Formula & Case & Method & Remark & Result \\
\hline
a-Sn-Zn-O (Sn:Zn = 1:1) containing an H_i defect & averaged over samples & HISS + transition-state theory with r2SCAN prefactors & a learned potential made the glass; the activation energy is too high, to judge by measurements on In-Ga-Zn oxides & activation energy of the defect's diffusivity at charge +1, 100 to 400 °C 1.28 eV \\
amorphous indium tin zinc oxide (In:Sn:Zn = 4:1:1 in atomic ratio) with interstitial hydrogen & 150-atom supercell, sample 4 & HISS + transition-state theory with r2SCAN prefactors & a learned potential made the glass; the activation energy is too high, to judge by measurements on In-Ga-Zn oxides & activation energy of the defect's diffusivity at charge +1, 100 to 400 °C 1.19 eV; common logarithm of the pre-exponential diffusion constant D₀ in cm² s⁻¹, charge state +1, 100 to 400 °C -1.5 \\
a-In-Mg-O (In:Mg = 5:1) containing an H_i defect & 145-atom supercell, sample 5 & HISS + transition-state theory with r2SCAN prefactors & a learned potential made the glass; the activation energy is too high, to judge by measurements on In-Ga-Zn oxides & activation energy of the defect's diffusivity at charge +1, 100 to 400 °C 1.06 eV; common logarithm of the pre-exponential diffusion constant D₀ in cm² s⁻¹, charge state +1, 100 to 400 °C -2.4 \\
interstitial H in amorphous InGaZnO4 of low density (5.53 g/cm³) & 168-atom sample no. 4 & DD-PBE0 + transition-state theory with r2SCAN prefactors & a learned potential made the glass; the activation energy is too high, to judge by measurements; corrected for the glass's own relaxation & activation energy of the defect's diffusivity at charge +1, 100 to 400 °C 1.38 eV; common logarithm of the pre-exponential diffusion constant D₀ in cm² s⁻¹, charge state +1, 100 to 400 °C -1.0 \\